Computed values

TiHfCN [R3m], +1.2% uniaxial strain along [1-100] by DFT (PBE) → DOS near E_F (about ±0.2 eV) 0.310 states/eV per atom, average electron speed at the Fermi level 6.338 10⁵ m/s, strain energy 2.176 meV per atom, stress along the uniaxial loading direction (positive for tension) 5.145 GPa